SiH2I2 adsorbed on amorphous SiO2 film surface with an areal OH density of 4.1/nm² (A = 1.45 nm², P = 10 Pa) was studied in transition-state theory on optB88-vdW//r2SCAN+rVV10 (remark: not checked against measurements; one patch of a glass that a learned potential made; the slab has a lower form), where its log10 θ_mol,eq (fractional, non-reactive) at 250 °C equals -5.0.
Tetrakis(dimethylamido)hafnium adsorbed on a full inhibitor layer of dichlorodimethylsilane (bound by SiMe2Cl2 + H* → SiC2H6Cl* + HCl; 2.6 per nm²) on amorphous Si3N4 with 4.3×10¹⁴ cm⁻² NH2 and 4.3×10¹⁴ cm⁻² NH (A = 1.16 nm², P = 10 Pa) was studied in transition-state theory on r2SCAN+rVV10 (remark: not checked against measurements; one patch of a glass that a learned potential made; the slab has a lower form; with estimated vibrations), where its log10 θ_mol,eq (fractional, non-reactive) at 250 °C equals -8.7.
AsH3 adsorbed on amorphous Al2O3 film surface with an areal OH density of 7.2/nm² (A = 1.11 nm², P = 10 Pa) was studied in transition-state theory on r2SCAN+rVV10 (remark: not checked against measurements; one patch of a glass that a learned potential made; the slab has a lower form), where its log10 θ_mol,eq (fractional, non-reactive) at 250 °C equals -7.8.
Bis(ethylcyclopentadienyl)ruthenium adsorbed on a full inhibitor layer of benzenethiol (bound by PhSH → C6H5* + S* + ½ H2; 1.9 per nm²) on pristine Ru(0001) (A = 1.57 nm², P = 10 Pa) was studied in transition-state theory on r2SCAN+rVV10 (remark: not checked against measurements; with estimated vibrations), where its log10 θ_mol,eq (fractional, non-reactive) at 250 °C equals -6.4.
HfCl4 adsorbed on a full inhibitor layer of 1-hexene (bound by BuCHCH2 → C6H11* + ½ H2; 3.4 per nm²) on pristine W(110) (A = 1.48 nm², P = 10 Pa) was studied in transition-state theory on r2SCAN+rVV10 (remark: not checked against measurements; with estimated vibrations), where its log10 θ_mol,eq (fractional, non-reactive) at 250 °C equals -8.4.